First-principles data

HSE06 predicts that orthorhombic GaIn2N3 in Immm has a theoretical VBM–CBM gap of 1.3 eV. PBEsol predicts that hexagonal Mn6BGe2 in P-62m has a net spin moment of 0.8 μB per atom. MACE-MPA-0 (machine-learned potential) gives hexagonal ScCsS2 in P63/mmc a formation energy of -1.7 eV atom⁻¹. PET-OMat-S (machine-learned potential) gives cubic Nb7Ge in Pm-3 (remark: without LO-TO splitting) a highest optical phonon frequency at Γ of 265 cm^-1.